Task: estimate the r²SCAN result for Hf4PtAl [I422].
Answer: CIELAB lightness L* 80, CIELAB a* (+ red, − green) 1, CIE 1976 b* coordinate 7 and CIELAB chroma C* 7

Q: What does r²SCAN give for PdPtB [Pmn21]?
A: The CIELAB lightness L* is 75, the CIELAB a* (+ red, − green) is -2, the CIE 1976 b* coordinate is 3 and the CIELAB chroma C* is 4.

Q: What does r²SCAN give for cubic Tl2O3?
A: The CIELAB lightness L* is 53, the CIELAB a* (+ red, − green) is 0.00, the CIE 1976 b* coordinate is 1 and the CIELAB chroma C* is 1.

Q: What does r²SCAN give for Zr5Rh4Pd [P4/mmm]?
A: The CIELAB lightness L* is 71, the CIELAB a* (+ red, − green) is 11, the CIE 1976 b* coordinate is 13 and the CIELAB chroma C* is 17.

Task: estimate the r²SCAN result for SrZnAl3 [I-4m2].
Answer: CIELAB lightness L* 80, CIELAB a* (+ red, − green) 3, CIE 1976 b* coordinate -4 and CIELAB chroma C* 5

Task: estimate the r²SCAN result for Pd8GaSb2 [Immm].
Answer: CIELAB lightness L* 81, CIELAB a* (+ red, − green) 0.00, CIE 1976 b* coordinate 4 and CIELAB chroma C* 4

Task: estimate the r²SCAN result for Sc6SbAs2Se3 [C2/m].
Answer: CIELAB lightness L* 62, CIELAB a* (+ red, − green) -1, CIE 1976 b* coordinate -4 and CIELAB chroma C* 4

Q: What does r²SCAN give for LaPdP [P63/mmc]?
A: The CIELAB lightness L* is 74, the CIELAB a* (+ red, − green) is 3, the CIE 1976 b* coordinate is 8 and the CIELAB chroma C* is 8.

Q: What does r²SCAN give for YRhBi [Pnma]?
A: The CIELAB lightness L* is 71, the CIELAB a* (+ red, − green) is 0.00, the CIE 1976 b* coordinate is -1 and the CIELAB chroma C* is 1.

Task: estimate the r²SCAN result for HfAg2Zn3 [P6/mmm].
Answer: CIELAB lightness L* 79, CIELAB a* (+ red, − green) 3, CIE 1976 b* coordinate 8 and CIELAB chroma C* 8

Task: estimate the r²SCAN result for Li2Ca2Ta3O10 [I4/mmm].
Answer: CIELAB lightness L* 30, CIELAB a* (+ red, − green) -4, CIE 1976 b* coordinate -8 and CIELAB chroma C* 9

Q: What does r²SCAN give for LaIr2SnSb [P4/nmm]?
A: The CIELAB lightness L* is 74, the CIELAB a* (+ red, − green) is -2, the CIE 1976 b* coordinate is 5 and the CIELAB chroma C* is 5.